Simulation summary

YMnFeO5 in Pbam; r2SCAN+U and HSE06; clamped-ion dielectric permittivity ε(∞) 5.28; ε_ion 9.90; refr. index 2.30; n_max − n_min 0.234; reflectance R (hν < E_g) 0.155; electronic dipole polarizability 12.4 Å³ per formula unit
CeVO4 in I41/amd, at 600 K; r2SCAN+U; lattice thermal conductivity (k_L) 4.0 W/(m·K); κ_lat without phonon-isotope scattering 4.0 W/(m·K); phonon thermal conductivity κ_ph in grains of size 100 nm 3.2 W/(m·K); thermal diffusivity due to phonons 1.5 mm²/s; C_V per unit volume 2.56 MJ/(m³ K); heat-capacity-weighted anharmonic phonon linewidth as a percentage of frequency 4.0
LaPd5 in P6/mmm; r²SCAN; F_vib including zero-point energy at 50 K 22 meV per atom; F_vib including zero-point energy at 100 K 15 meV per atom; F_vib including zero-point energy at 200 K -12 meV per atom; F_vib including zero-point energy at 298 K -50 meV per atom; F_vib including zero-point energy at 600 K -212 meV per atom; F_vib including zero-point energy at 1000 K -486 meV per atom
Y3AlO6 in Cmc21; r²SCAN; maximum Pockels coefficient r_max 1.05 pm/V; (n³r)_max 7.30 pm/V; maximum electro-optic figure of merit n³r/ε (ε along the field) 0.56 pm/V
LiP5 in Pna21; r²SCAN; clamped-ion dielectric permittivity ε(∞) 9.45; ε_ion 4.64; refr. index 3.07; n_max − n_min 0.205; reflectance R (hν < E_g) 0.259; electronic dipole polarizability 20.4 Å³ per formula unit
Sr6Ga2RuO12 in C2/m; HSE06; clamped-ion dielectric permittivity ε(∞) 5.51; refr. index 2.35; n_max − n_min 0.310; reflectance R (hν < E_g) 0.162; electronic dipole polarizability 40.9 Å³ per formula unit
FeCoP in Pnma; r²SCAN; thermal pressure coefficient along the a axis at 300 K 7.3 MPa/K; compressive thermal stress along b per unit temperature rise in a fixed cell at 300 K 6.0 MPa/K; temperature derivative of thermal pressure in the c direction at 300 K 8.0 MPa/K
ZnH4C4O4 in C2/c; r²SCAN; centre of the most intense infrared absorption band 1540 cm-1; integrated molar absorption coefficient of the strongest IR band 1670 km/mol; total IR intensity 4222 km/mol; highest longitudinal-optic (LO) polar mode frequency 3096 cm-1
Sc3RhO6 in R-3, at a temperature of 600 K; r²SCAN; heat-carrier mean free path (median) 29 nm; v_median of heat-carrying phonons 3.8 km/s; κ-weighted median phonon relaxation time 6.9 ps
Rb2Pd3Se4 in Fddd; r2SCAN+rVV10 (remark: without LO-TO splitting); highest optical phonon frequency at Γ 254 cm-1
Tl3BiCl6 in P42/m, CB electrons; r2SCAN + spin-orbit coupling; 600 K Seebeck coefficient when doped to 1e+18 carriers per cubic centimeter -581 uV/K; 600 K Seebeck coefficient when doped to 1e+19 carriers per cubic centimeter -385 uV/K; 600 K Seebeck coefficient when doped to 1e+20 carriers per cubic centimeter -200 uV/K; 600 K Seebeck coefficient when doped to 1e+21 carriers per cubic centimeter -45 uV/K
LiMgAs in F-43m; r²SCAN; powder SHG coefficient 13.8 pm/V; max. d_SHG (all polarizations parallel) 18.8 pm/V; refr. index 2.61; Miller coefficient 0.070 pm/V